Computed values

compound & space group & system & theory & result \\
\hline
tetragonal In2AuAgTe4 & I-42m & - & hybrid DFT (HSE06) & computed bandgap energy 0.29 eV \\
rhombohedral Zn4HgS2Te3 & R3m & under biaxial strain of +0.5% in the (0001) plane & DFT (r2SCAN) & total energy per atom referenced to zero strain 0.352 meV per atom; mean in-plane stress σ∥ (positive = tensile) 0.483 GPa \\
orthorhombic Ti2ZrSr3O9 & Cmmm & at p = 6 GPa & DFT (r2SCAN) & unit-cell parameter a 5.577 Å; unit-cell edge length b 16.74 Å; cell length c 3.974 Å; volumetric mass density 5.316 g cm⁻³; mean nearest-neighbour (NN) spacing 2.093 Å; ⟨d⟩ from the Sr site to its 12 NNs 2.797 Å \\
hexagonal CdCsCO3F & P-6m2 & - & GW (G0W0 from PBE) & computed bandgap energy 3.32 eV \\
WPt4 & I4/m & +2.4% biaxial strain in the (110) plane & OFR2 & DOS within ~0.2 eV of EF 0.868 states/eV per atom \\
cubic FeSi & Pm-3m & uniaxial strain ∥ [001]: -1.5%, transverse dimensions constant & DFT (PBEsol) & DOS within ~0.2 eV of EF 0.351 states/eV per atom; total energy per atom referenced to zero strain 3.679 meV per atom; tension-positive uniaxial stress -7.639 GPa \\
orthorhombic Ti2SiGeO8 & Pmma & - & hybrid DFT (HSE06) & volume 9.4 Å³ per atom \\
cubic GaNiPdTi & F-43m & - & WC & DOS within ~0.2 eV of EF 0.832 states/eV per atom; Fermi velocity averaged over the Fermi surface 2.837 10⁵ m/s \\
CBr4N2S3 & Pna21 & at 1 GPa & HISS & conduction-band effective mass 4.28 mₑ \\
rhombohedral In2CdSiO6 & R3 & uniaxially strained by +4.5% along [0001] & GW (G0W0 from r2SCAN) & computed minimum vertical band gap 2.662 eV \\
Sc6ZrSnO2 & Cm & - & MACE-MPA-0 (machine-learned potential) & heat of formation -1.36 eV/atom \\
orthorhombic Al5Ni2PtCo2 & Amm2 & - & DFT (r2SCAN) & DOS within ~0.2 eV of EF 0.396 states/eV per atom; degree of spin polarisation around EF -11.54 %; maximum local spin moment 0.966 μ_B \\